Calculated properties

Formula  Symmetry  System  Theory  Remark  CBM depth below vacuum [eV]
SnGe3S2Se2  #160  (11-20) face, 3.9 Å film  DFT (r2SCAN)  -  3.8
SrMgSn  Pnma  (001) surface, 17.5 Å film  HSEsol  -  2.1
LaSF  P-6m2  (11-20) surface, 4.1 Å film  vdW-DF-cx  -  5.0
In2GaP2As  Cm  (010) surface, 8.2 Å film  HSE03  -  3.7
TlO3Cl  R3m  (11-20) surface, 6.0 Å film  hybrid DFT (HSE06)  -  1.6
GaAlSe3  -  point defect Ge_Ga in a sheet, 1 in 6  BEEF-vdW  doubtful  5.1
Na2CdSiSe4  I-42m  (001) surface, 9.9 Å film  vdW-DF3-opt2  -  5.7
Tl2MnSiSe4  #121  (100) face, 4.0 Å film  HISS  not the ground state  4.8
GeBi2Se4  R-3m  sheet, 1 layer  rVV10  -  5.1
RbNaCdO2  #15  (001) face, 9.6 Å film  BEEF-vdW  -  2.5
FeTi2O5  #63  (001) face, 5.0 Å film  DFT (PBEsol)  -  3.8
Ga2BN2P  #44  (100) face, 9.6 Å film  r2SCAN+rVV10  -  3.6
C3NH5Br  #2  2D slab, 2 layers  DFT (LDA)  -  3.1
BeZn3S2Se2  #160  (11-20) face, 7.6 Å film  DFT (PBEsol)  -  3.5
BaSrCdAs2  #36  (010) face, 8.7 Å film  DFT (PBEsol)  -  2.0
Mg2Zn3SSe4  #160  (11-20) face, 6.0 Å film  HISS  -  3.1
SrNiO3  #186  (10-10) face, 4.6 Å film  SOGGA  -  2.7
Cs2K2HgSb2  #166  (11-20) face, 12.2 Å film  HISS  -  1.9
Ag2H2F5  #71  (100) face, 7.1 Å film  hybrid DFT (HSE06)  -  6.7
lithium azide (LiN3)  -  (010) face, 11.5 Å film  PBEsol+D3(BJ)  -  1.9
BaSe2O5  #15  2D slab, 1 layer  r2SCAN+D3(BJ)  -  2.8
Sc2Ga3AlN6  C2/m  (100) surface, 13.6 Å film  DFT (r2SCAN)  -  2.9
KRhSe2  #164  (10-10) face, 9.9 Å film  DFT (LDA)  -  4.0
FrCuAs  C2/m  (010) surface, 4.1 Å film  hybrid DFT (HSE06)  doubtful  2.7